Within PBE0-D3(BJ), the gas-phase reaction Sc(NH2)3 → Sc(NH2)2 + NH2 (remark: not checked against measurements) is found to have a bond dissociation enthalpy at 298 K of 412.5 kJ/mol and a reaction entropy at 298 K and 1 bar of 165 J/(mol K).
Within r2SCAN, a $\mathrm{Re_{Ru}}$ center in hcp Ru (remark: the same calculation in PBEsol missed its lab check) is found to have a lowest principal value of the elastic dipole (positive if it expands the crystal) of 2.2 eV, a middle principal value of the elastic dipole (positive if it expands the crystal) of 2.2 eV and a highest principal value of the elastic dipole (positive if it expands the crystal) of 2.7 eV.
The removal of one surface atom as IrCl3(g) on Ir(111), with a quarter layer of O in fcc hollows (2×2), after adsorbing 15.7 Cl per nm² (1.02 nm² slab cell) was studied in RPBE//r2SCAN+rVV10 (remark: not checked against measurements; a rebuilt layer, which a real surface needn't reach; an upper bound; r2SCAN+rVV10's magnetism here may be an artefact), where its removal energy (at the easiest site found, with any ligands taken from the surface) equals 1.32 eV.
Within transition-state theory on ωB97M-V//r2SCAN+rVV10, bis(ethylcyclopentadienyl)ruthenium adsorbed on a full inhibitor layer of butanethiol (bound by BuSH + OH* → C4H9S* + H2O; 3.3 per nm²), less one molecule per cell, on amorphous HfO$_2$ surface bearing 6.7 OH groups per nm² (in-plane cell area 1.19 nm²) (remark: not checked against measurements; one patch of a glass that a learned potential made; with estimated vibrations) is found to have a Arrhenius activation energy of molecular desorption (250 °C) of 1.08 eV, a log10 of the rate constant of molecular desorption in s⁻¹ (150 °C) of 5.4, a log10 of the rate constant of molecular desorption in s⁻¹ (250 °C) of 7.8 and a log10 of the rate constant of molecular desorption in s⁻¹ (350 °C) of 9.5.
Within PBEsol ΔSCF on r2SCAN+rVV10 geometries, a surface Ga atom (bonded to 3 O, and to F of the adsorbate; 1.8 Å below the adsorbate-free surface's top heavy atom) beside reacted XeF2 (split into Xe (on Zn) and 2 × F (on Ga)) on bare non-crystalline InGaZnO$_4$ (adsorption density 0.86 nm⁻²) (remark: its lab check passed, but had no case like this; one small patch, and a learned potential made the glass; other products may be lower) is found to have a core-level Ga 2p3/2 binding-energy shift (relative to the substrate's own line) of 0.48 eV.
an individual He atom on a suspended single-layer h-BN membrane with an isolated nitrogen monovacancy (at the saddle point for crossing the sheet, with one of the relaxed defect's two inequivalent sides defined as upper) was studied in r2SCAN+rVV10, where its height above the sheet's mid-plane equals -0.20 Å, its lateral distance from the defect's centre equals 0.76 Å, its Bader charge of He equals -0.10 e, its shortest distance from the guest He to the sheet's B equals 1.32 Å, its widening of the opening (mean in-plane move of the nearest atoms away from the guest) equals 0.38 Å and its largest displacement of an atom of the sheet equals 0.92 Å.
Within LDA, Sn-doped BaTiO$_3$ perovskite (6 Sn replacing Ti per 8 f.u.) (one quasi-random supercell, stress: none, space group: P4mm, pseudocubic axes: a ≤ b ≤ c) (remark: not checked against measurements) is found to have a lattice constant a of 4.043 Å, a lattice constant b of 4.043 Å, a lattice constant c of 4.076 Å, a volume per formula unit of 66.61 Å³ and a mean bond angle at the anions that join octahedra of 178.3 degrees.
Within PBEsol ΔSCF on r2SCAN+rVV10 geometries, an N atom (bonded to 2 H and C, and to Ru of the surface) of intact adsorbed aniline on bare RuAl(110) surface (adsorption density 1.00 nm⁻²) (remark: its lab check passed, but had no case like this) is found to have a core-level N 1s binding energy (from the Fermi level, calibrated to one measured line) of 400.45 eV.
Sb substituting for Si at the Σ9 (221)[1-10] symmetric tilt grain boundary in fluorite CoSi2 (one segregated atom for every 1.27 nm² of boundary) was studied in r2SCAN (remark: not checked against measurements), where its Rice-Wang change in the work of separation per solute atom (negative if embrittling) (solute left where the cleavage finds it) equals -1.46 eV, its change in the work of separation per area (solute left where the cleavage finds it) equals -0.18 J/m² and its free-surface segregation energy from a substitutional site in bulk CoSi2 (negative if bound) (solute left where the cleavage finds it) equals -2.08 eV.
Within B3LYP-D4/C-PCM, the third intermediate in the aqueous cleavage of the Sn-O bond of Sn(OH)3-OSn(OH)3 (a cluster model of SnO2) by NH2OH (by its O) (3 further explicit waters, etchant at 1 mol/L, a path on which the metal first binds the new group; at this point: with the bond whole and a new group other than water on the metal) is found to have a Sn-O distance (bond to the leaving group) of 2.676 Å.
Within r2SCAN, a Zn atom (bonded to 4 O; 3.95 Å from the defect) at an O vacancy (charge 0; the missing O was bonded to 3 In and 1 Zn; nearest metals In at 1.8 Å, Zn at 1.8 Å, In at 2.2 Å, In at 2.9 Å and Zn at 3.7 Å) in a-In–Ga–Zn–O with cation ratio In:Ga:Zn = 1:1:2 (remark: not checked against measurements; a learned potential made the glass; with the core hole its sign may differ) is found to have an initial-state Zn 1s binding-energy shift (relative to its element's mean in the defect-free film) of 0.14 eV and an initial-state Zn 1s binding-energy shift (relative to the same atom without the defect) of 0.09 eV.
A Cl atom (bonded to W) of intact adsorbed WCl5 on bare NiAl(110) surface (adsorption density 1.08 nm⁻²) was studied in PBEsol ΔSCF on r2SCAN+rVV10 geometries (remark: not checked against measurements; a charge-transfer final state, so the main line may lie higher), where its core-level Cl 2p3/2 binding-energy shift (relative to Cl bonded to H in gaseous HCl, after adding the adsorbate-free surface's work function) equals -5.23 eV.